Calculated properties

a mean-field microkinetic model on optB88-vdW//rev-vdW-DF2 (worse than guessing on published processes) gives AB-type Pt-on-Pt(111) thermal ALD (A = Pt(acac)2, B = Zn(C2H5)2) (doses: 10 Pa for 2 s then 100 Pa for 10 s, with 5 s purges, acac: acetylacetonate) (remark: this model missed its lab check; the model has no sink for the precursor's carbon, so any that stays limits growth; unlimited, CVD-like growth from an endless supply of gas, with solid C favoured) a net Pt GPC at 400 °C of 1.2 atoms/nm².